Calculations on the band of the O-H stretch of hydrogen-bonded OH bonded to two Hf (2 modes per cell) at the reacting site before the step O-H* + Hf(OMe)4 → O-Hf(OMe)3* + MeOH on hydroxylated monoclinic HfO2(-111), with 2.3 terminal OH and 2.3 bridging OH per nm² (1.3 nm² cell) with DFT-PBEsol (remark: not checked against measurements) yield an infrared intensity (per cell, field normal to the surface) of 92 km/mol.